DFT results

Crystal, Space group, Case, Functional, Remark, Result
N5 Ta4, I4/m, "Ca impurity, rich limits set by the pure elements or spontaneous vacancies, ignoring other compounds", r²SCAN, not checked against measurements, "Q_int (equilibrium, Ta-rich, from the most stable site) 5.04 eV; Q_int (equilibrium, N-rich, from the most stable site) 6.89 eV"
Nb4N3, I4/mmm, "dissolved Ta, rich limits set by the pure elements or spontaneous vacancies, ignoring other compounds", r²SCAN, not checked against measurements, "Q_int (equilibrium, Nb-rich, from the most stable site) 8.98 eV; Q_int (equilibrium, N-rich, from the most stable site) 10.61 eV"
molybdenum hemicarbide, Pbcn, "Ta impurity, rich limits set by the pure elements or spontaneous vacancies, ignoring other compounds", PBEsol on r2SCAN geometries, not checked against measurements, "Q_int (equilibrium, Mo-rich, from the most stable site) 7.67 eV; Q_int (equilibrium, C-rich, from the most stable site) 7.97 eV"
niobium disilicide, P6₂22, "V impurity, rich limits set by the pure elements or spontaneous vacancies, ignoring other compounds", PBEsol on r2SCAN geometries, not checked against measurements, "Q_int (equilibrium, Nb-rich, from the most stable site) 4.05 eV; Q_int (equilibrium, Si-rich, from the most stable site) 6.02 eV"
cobalt disilicide, Fm3̄m, "Ir impurity, rich limits set by the pure elements or spontaneous vacancies, ignoring other compounds", optB86b-vdW on r2SCAN geometries, not checked against measurements, "Q_int (equilibrium, Co-rich, from the most stable site) 2.84 eV; Q_int (equilibrium, Si-rich, from the most stable site) 3.47 eV"
nickel monosilicide, Pnma, "Rh impurity, rich limits set by the pure elements or spontaneous vacancies, ignoring other compounds", optB86b-vdW on r2SCAN geometries, not checked against measurements, "Q_int (equilibrium, Ni-rich, from the most stable site) 3.37 eV; Q_int (equilibrium, Si-rich, from the most stable site) 4.35 eV"
NbN, P-6m2, "dissolved Ir, rich limits set by the pure elements or spontaneous vacancies, ignoring other compounds", RPBE on r2SCAN geometries, not checked against measurements, "Q_int (equilibrium, Nb-rich, from the most stable site) 8.10 eV; Q_int (equilibrium, N-rich, from the most stable site) 10.01 eV"
ZrC, Fm-3m, "dissolved Re, rich limits set by the pure elements or spontaneous vacancies, ignoring other compounds", PBEsol on r2SCAN geometries, not checked against measurements, "Q_int (equilibrium, Zr-rich, from the most stable site) 7.28 eV; Q_int (equilibrium, C-rich, from the most stable site) 8.25 eV"